## CrIr gate electrode on a-ZrO₂
r²SCAN with HSE06 band edges results
remark: a learned potential made the glass; doubtful
φBp: 3.46 eV

## InOCl on WTeSe
r²SCAN+rVV10 with HSE06 band edges results
conduction band offset ΔEc (positive if lower in WTeSe): -0.513 eV

## Sn₂NiLi₂ in I4₁/amd, No. 141
r²SCAN+rVV10 results
work of adhesion to the MgO(001) surface from r2SCAN with the rVV10 van der Waals correction: 0.76 J m⁻²

## MoTeSe/WTe₂ vdW heterojunction
HSE06 with r²SCAN's spin-orbit shift results
theoretical bandgap of WTe₂: 1.14 eV
theoretical bandgap of MoTeSe: 1.59 eV